transition-state theory on r2SCAN+rVV10 (no better than guessing on published processes) predicts that the initial uptake of tricarbonyl(trimethylenemethane)ruthenium after the inhibitor bis(dimethylamino)dimethylsilane (100 Pa; a layer with a one-molecule gap in each cell wherever it stays, which leaves SiOCH with none) on bare Ru(0001) vs. methylated a-SiO2 as a SiOCH model (2.8 nm⁻² Si-CH3, 1.4 nm⁻² OH) (precursor at 10 Pa) (remark: this method missed its lab check on sticking probabilities; first steps on ideal surfaces, not a film's selectivity; one patch of a glass that a learned potential made; the slab may have a lower form; this approach missed its lab check on selectivity; uptake on Ru(0001) may be too high; uptake on SiOCH may be too low) has a log10 of the relative uptake rate on Ru(0001) versus SiOCH at 150 °C of 11.0.